| crystal | space group | functional | result |
|---|---|---|---|
| AgCuZrTe3 | C2/m | r²SCAN+rVV10 shifted to the HSE06 gap | refractive index (589 nm, nearly ⊥ ab plane) 3.72; refractive index n along [010] at λ = 589 nm 3.84; refractive index at 589 nm in a direction 5° from the a axis 4.30 |
| LiPd6Be5 | Immm | r²SCAN | Pd 4d PDOS at EF (states/eV/Pd atom) 0.19 |
| Ag2Au6Sb | Cmmm | r²SCAN | CIELAB lightness L* 90; CIE 1976 a* coordinate -2; colour coordinate b* 13; CIELAB chroma C* 13 |
| ScZr2Al | Cmcm | r²SCAN | mean Bader effective charge QB of Sc 1.19 e; mean Bader effective charge QB of Zr 0.16 e; mean Bader effective charge QB of Al -1.52 e |
| KAuSn3 | I4mm | r²SCAN | absorption cross section per particle volume (C_abs/V) for a small sphere immersed in water, 400 to 700 nm 16 μm²/μm³; absorption cross section per particle volume (C_abs/V) for a small sphere immersed in water, 700 to 1350 nm 5.9 μm²/μm³ |
| C18H20N2O4S2 | P-1 | r²SCAN+rVV10 shifted to the HSE06 gap | RI (long-wavelength limit) 1.80; high-frequency relative permittivity 3.24; optical constant n at 589 nm 1.86; optical birefringence (λ → ∞) 0.442; 589 nm birefringence 0.526; Abbe number 18 |
| YTi | Pbcm | r²SCAN | main component Vzz of the EFG tensor at Y -3.59 ×10²¹ V/m²; electric field gradient asymmetry η at the yttrium nucleus 0.68; main component Vzz of the EFG tensor at Ti 3.73 ×10²¹ V/m²; electric field gradient asymmetry η at the titanium nucleus 0.34; unsigned quadrupole coupling constant (QCC) of Ti 22.3 MHz; maximum titanium nuclear quadrupole resonance (NQR) frequency 4.72 MHz |
| TiPd5Al | P4/mmm | r²SCAN | real part of the relative permittivity at 633 nm 17; optical dielectric constant (imaginary part, 633 nm) 41 |
| Eu2ZnSi2O7 | P-42_1m | r²SCAN | main component Vzz of the EFG tensor at Eu -11.8 ×10²¹ V/m²; electric field gradient asymmetry η at the europium nucleus 0.03; unsigned quadrupole coupling constant (QCC) of Eu 258 MHz; maximum europium nuclear quadrupole resonance (NQR) frequency 77.5 MHz; main component Vzz of the EFG tensor at Zn 3.67 ×10²¹ V/m²; electric field gradient asymmetry η at the zinc nucleus 0.00 |
| Ba3Sc2Sb4 | C2/m | r²SCAN+rVV10 | calculated minimum vertical gap between the valence and conduction bands 0.38 eV; bandgap calculated with spin–orbit coupling (SOC) 0.09 eV |
| TaAs | I4_1md | r²SCAN | real part of the relative permittivity at 633 nm 11; optical dielectric constant (imaginary part, 633 nm) 19 |
| CsCu2VBr8 | C2/m | r²SCAN+rVV10 | site-resolved magnetic moment (Cu) -0.36 μ_B; site-resolved magnetic moment (V) 1.53 μ_B |